Simulation summary

H2O2 adsorbed on hydroxylated m-ZrO2(-111), 4.5 bridging OH nm⁻² (undissociated, 0.75 molecules/nm²) was studied in r2SCAN+rVV10 (remark: at best metastable, as a reacted form is lower in r2SCAN+rVV10; a bond of the surface opens), where its shortest bond length between an O atom of the adsorbate and an Zr atom of the surface equals 2.28 Å, its shortest H-bond donated by the adsorbate (O–H···O, H···acceptor distance) equals 1.44 Å, its largest change in oxygen-hydrogen bond length on adsorption equals 0.089 Å and its largest O-O bond length change upon adsorption equals 0.001 Å.

Within ωB97M-V//ωB97X-D3(BJ), gaseous SiH(NHMe) (name: hydrido(methylamido)silicon) is found to have a Si 3p character of the vertically ionized orbital of 52 %, a Si 3s character of the vertically ionized orbital of 28 %, a H 1s character of the vertically ionized orbital of 16 % and an RMS radius of the orbital vacated by vertical ionization of 1.6 Å.

the reaction CH3Cl* → CH3* + Cl* on Ni/Si-terminated NiSi(010) (axes b < a < c) was studied in harmonic transition-state theory on RPBE//rev-vdW-DF2, where its log10 kb (s⁻¹ per site, unit coverages) at 300 °C equals -7.6 and its log10 of the reactive uptake coefficient per gas-surface collision at T = 300 °C equals -8.3.

Within r2SCAN+rVV10, β-Si3N4(0001) terminated by 6.0 NH2 and 6.0 NH per nm², after substitution of 0.7 NH2 per nm² by F (1.50 nm^2 surface supercell) is found to have a shift of the vacuum level from the unmodified surface, relative to the potential deep in the slab of 0.18 eV.

Within LAK on r2SCAN geometries, an O atom (bonded to 2 In and 1 Ga; 3.08 Å from the defect) at interstitial H (charge -1; as a hydroxyl; nearest metals Zn at 2.4 Å, Ga at 2.6 Å, In at 2.6 Å, In at 2.9 Å and Zn at 3.2 Å) in amorphous InGaZnO4 (a-InGaZnO4) (remark: such values missed their lab check; a learned potential made the glass; it may ionize in a larger cell; metals trap two of the electrons, and in HSE06 such forms are almost never as stable as charge +1; includes a lasting rearrangement of the glass) is found to have a nuclear quadrupole coupling constant C_Q of ¹⁷O of 3.22 MHz.

an isolated neutral He–Tl atom pair (pair energy minus the sum of the isolated-atom energies, lowest state found) was studied in scalar-relativistic LDA (remark: not checked against measurements; lacks spin-orbit coupling, which matters here), where its V(r = 2 Å) equals 0.442 eV, its V(r = 2.2 Å) equals 0.153 eV, its V(r = 2.4 Å) equals 0.025 eV, its V(r = 2.6 Å) equals -0.025 eV and its V(r = 2.8 Å) equals -0.039 eV.

orthorhombic La3Tl5 [Cmcm] (r2SCAN-optimized geometry with lattice parameters b < a < c) was studied in LAK + Boltzmann transport with a constant mean free path (remark: the same calculation in r2SCAN missed its lab check), where its weak-field ordinary Hall coefficient at 295 K with the magnetic field along the a axis equals -5.92 ×10⁻¹⁰ m³/C, its initial slope dρ_H/dB of the ordinary Hall resistivity for B ∥ b at 295 K (negative if electron-like) equals -2.09 ×10⁻¹⁰ m³/C, its 295 K low-field ordinary Hall coefficient (B along c, electrons negative, holes positive) equals -2.29 ×10⁻¹⁰ m³/C and its direction-averaged ordinary low-field Hall coefficient RH at 295 K (negative for electrons) equals -3.44 ×10⁻¹⁰ m³/C.

An O atom (in H3O4Ru; bonded to Ru) of reacted RuO4 (split into ORu (on C and Si) and 3 × OH (with H from the slab, on Si)) on H/4H-SiC(0001) (1 ML, atop Si) (areal coverage of 1.02 per square nanometer) was studied in r2SCAN ΔSCF on r2SCAN+rVV10 geometries (remark: not checked against measurements; other products may be lower), where its EB(O 1s) − EB(O 1s, O bonded to Ru in RuO4 gas) equals -5.13 eV, its O 1s initial-state shift vs. Ru-bound O in RuO4(g) equals -2.84 eV and its core-hole screening part of the O 1s CLS relative to O bonded to Ru in an isolated RuO4 molecule equals -2.29 eV.

Within PBEsol, CsCl-type CaTl [Pm-3m] (crystal structure from r2SCAN) is found to have a ballistic-limit conductance per cross-sectional area, current crossing the (001) plane of 0.534 ×10¹⁵ S/m², a ballistic-limit conductance per cross-sectional area, current crossing the (110) plane of 0.650 ×10¹⁵ S/m² and a ballistic-limit conductance per cross-sectional area, current crossing the (111) plane of 0.716 ×10¹⁵ S/m².

Within transition-state theory on HSE06-D3(BJ)//r2SCAN+rVV10, the reaction Si-H* + MoO2Cl2 → Si-Cl* + MoHO2Cl on hydrogen-terminated silicon (110) surface with one H atom on each topmost Si (1.25 nm² supercell, gas pressure 10 Pa) (remark: r2SCAN+rVV10 missed its lab check on sticking probabilities; with estimated vibrations) is found to have a log₁₀ of the net reaction rate per surface site (s⁻¹) at 150 °C, side reactions ignored of -10.4, a log₁₀ of the net reaction rate per surface site (s⁻¹) at 250 °C, side reactions ignored of -8.5, a log₁₀ of the net reaction rate per surface site (s⁻¹) at 350 °C, side reactions ignored of -7.2 and a log₁₀ of the net reaction rate per surface site (s⁻¹) at 450 °C, side reactions ignored of -6.2.

N/HfSi(210) (atomic adlayer, Si-terminated substrate, b < c < a) (cell cross-section 1.07 nm^2) was studied in harmonic free energies on RPBE//rev-vdW-DF2 (remark: not checked against measurements; rough, and ignores reactions; a lower bound, as no denser layer was counted), where its θeq(200 °C, 10 Pa N2) equals 7.5 per nm².

The initial uptake of MoOCl4 after the inhibitor aniline (100 Pa; a layer with a one-molecule gap in each cell wherever it stays) on bare Mo(110) versus amorphous SiO2 with 4.1 OH per nm² (precursor at 10 Pa) was studied in transition-state theory on r2SCAN+rVV10 (no better than guessing on published processes) (remark: this method missed its lab check on sticking probabilities; first steps on ideal surfaces, not a film's selectivity; one patch of a glass that a learned potential made; the slab has a lower form; this approach missed its lab check on selectivity; uptake on Mo(110) may be too high), where its orders of magnitude by which uptake on Mo(110) is faster than on SiO2 at 250 °C equals 1.2, its orders of magnitude by which uptake on Mo(110) is faster than on SiO2 at 400 °C equals 1.8 and its orders of magnitude by which uptake on Mo(110) is faster than on SiO2 at 550 °C equals 2.3.

Within r2SCAN, an In atom (bonded to 5 O; 3.61 Å from the defect) at an O vacancy holding one H (charge +1; as H on metal; the missing O was bonded to 2 In, 1 Ga and 1 Zn; nearest metals Ga at 1.9 Å, In at 2.4 Å, In at 2.5 Å, Zn at 2.6 Å and In at 3.4 Å) in amorphous phase of In-Ga-Zn-O with 3:1:1 cation stoichiometry (remark: such values missed their lab check, which had only other elements; a learned potential made the glass) is found to have a C_Q (e²qQ/h) of ¹¹⁵In of 155 MHz and a ηQ of 0.77.

Within r2SCAN ΔSCF, a Ti atom (bonded to 5 N at 2.06 to 2.17 Å and 1 H at 2.09 Å; bonded to the added H; in the electrode's outer plane) at interstitial H (2.0 Å into the amorphous SiO2 from the electrode's outer plane) in a stack of amorphous SiO2 between TiN(001) electrodes with 1.7 more O per nm² (remark: atoms' shifts narrowly missed their lab check; one small model of the interface) is found to have a Ti 2p BE shift vs. the same atom without the defect of 0.18 eV.

Ta(HF)(NH) adsorbed on the nitrogen-terminated (10-11) face of epsilon-phase TaN was studied in optB88-vdW//rev-vdW-DF2 (remark: the same calculation in rev-vdW-DF2 missed its lab check; some starts fell apart, so it may be short-lived), where its E_f (vs. Ta(s), HF(g), NH3(g), H2(g)) equals -1.37 eV.

Within rev-vdW-DF2, the reaction SiN(CH3)2* → N(CH3)2* + Si* on Si-terminated C49-TiSi2(021) (axes a < c < b) (remark: this method missed its lab check) is found to have an activation energy from the adsorbed reactant of 0.66 eV.

Within r2SCAN+rVV10, initially bare Cu(111), after adsorbing 9.1 O per nm² (0.66 nm² cell) (remark: a rebuilt layer, which a real surface needn't reach) is found to have a mean q_Bader of added O (bound to 4 Cu, at least one of them > 0.6 Å above the O) of -1.11 e and an average d(O–Cu) (added O bound to 4 Cu, one or more of which sit over 0.6 Å above it) of 1.925 Å.

A Ta atom (bonded to 5 Cl, and to O of the surface) of intact adsorbed TaCl5 on Ru(0001), with a quarter layer of O in hcp hollows (2×2) (coverage 0.99 per nm²) was studied in r2SCAN on r2SCAN+rVV10 geometries, where its Bader charge on Ta in the ground state equals 2.36 e, its Bader charge of Ta with the core hole (hole charge included) equals 1.89 e and its Bader electrons gained by the adsorbate upon core-hole creation (overestimates the charge transfer) equals 1.17.

Within r2SCAN+rVV10, polar orthorhombic (Pca21) Hf0.5Zr0.5O2 with uncompensated vacancies on 1.56% of the O sites (stress-free, one quasi-random Hf16Zr16O63 cell) is found to have a mean Born dynamical charge of Hf of 5.29 e, a mean Born dynamical charge of Zr of 5.21 e and a mean Born dynamical charge of O of -2.67 e.

Within LAK on r2SCAN geometries, an O atom (neighbours Zn at 1.99 Å (which has 3 O), In at 2.08 Å (5 O), In at 2.11 Å (5 O), Zn at 2.42 Å (4 O); 2.39 Å from the defect) at an O vacancy (charge 0; the missing O was bonded to 1 In and 3 Zn; nearest metals Zn at 1.5 Å, Zn at 1.7 Å, Zn at 1.7 Å, Zn at 2.7 Å and In at 3.0 Å) in amorphous In-Zn oxide (In:Zn = 1:1) (remark: such values missed their lab check; a learned potential made the glass; it may ionize in a larger cell; includes a lasting rearrangement of the glass) is found to have a nuclear quadrupole coupling constant C_Q of ¹⁷O of 3.13 MHz and a ηQ of 0.33.

Within PBEsol, amorphous Pt2Al3 (melt-quenched) (remark: a learned potential made the glass) is found to have a density d of 9.98 g/cm³ and a volume change from the P-3m1 crystal with as many atoms (uncertain by 0.5 points or more) of -1.2 %.

Within ωB97M-V//ωB97X-D3(BJ), the Cr + S dissociation channel of the isolated CrS molecule (remark: not checked against measurements; spin-contaminated) is found to have a BDE(0 K) of 3.11 eV.

Interstitial chlorine (Cl_{i}) in C-type Sc2O3 was studied in r2SCAN with HSE06 band edges (remark: a lower state may be missing; such peaks were too low in GaN), where its emission peak energy for radiative electron capture in charge state 0 equals 2.42 eV.

Within DD-r2SCAN, the vacancy-vacancy pair (V_{Ga}–V_{N}) in alpha-GaN (most favourable atomic arrangement for each defect charge) (remark: its two charges lie on unlike sites or axes; not checked against measurements) is found to have a transition level ε(-1/-2) measured from the VBM of 2.12 eV, a pressure coefficient of ε(-1/-2) − EV of -1 meV/GPa and a linear pressure coefficient of E_CBM − ε(-1/-2) of 39 meV/GPa.